Calculated properties

## monoclinic HfTaSe4 (space group C2/m, No. 12), sheet, 3 layers
LDA results
work function φ: 5.1 eV

## CuAu-type NaBi, (101) surface, 8.5 Å film
r2SCAN+rVV10 results
work function φ: 3.7 eV

## tetragonal SrFe2As2 (space group I4/mmm, No. 139), (101) surface, 7.4 Å film
PBEsol results
remark: doubtful
work function φ: 3.5 eV

## tetragonal WGe2 (space group I4/mmm, No. 139), (100) surface, 5.0 Å film
PBE results
work function φ: 4.7 eV